Simulation summary

formula & system & method & remark & C 1s BE (vs. E$_{vac}$ of the adsorbate-free surface, one-point calibration to experiment) [eV] \\
\hline
amorphous SiO$_2$ with 4.1 F atoms/nm² & C atom (bonded to 2 H, O and C; one of 3 alike) of intact adsorbed (3-aminopropyl)triethoxysilane, coverage 0.69 × 10¹⁴ cm⁻² & r2SCAN ΔSCF on r2SCAN+rVV10 geometries & its lab check passed, but had no case like this; one small patch, and a learned potential made the glass; the surface is metastable, as it has a lower form & 292.49 \\
OH-terminated m-HfO$_2$(001) (7.6 bridging OH nm⁻²) & C atom (bonded to O and 2 C, and to O of the surface) of intact adsorbed hexafluoroacetylacetone (enol), coverage 0.95 × 10¹⁴ cm⁻² & r2SCAN ΔSCF on r2SCAN+rVV10 geometries & its lab check passed, but had no case like this; at best metastable, as a reacted form is lower & 294.11 \\